{"compound": "elementary step CHCHCCH* + O* → CHCCHC* + OH* on Ru(10-15)", "method": "r2SCAN+rVV10//rev-vdW-DF2", "remark": "the same calculation in rev-vdW-DF2 missed its lab check", "barrier height from the separately adsorbed reactants [eV]": 1.39}